Calculated properties

compound; space group; system; method; remark; specific surface energy [J m-2]
TiW2 (100); Fmmm, #69; 4.7 Å thick layer; r2SCAN; doubtful: it includes the strain energy of another functional's geometry; 3.29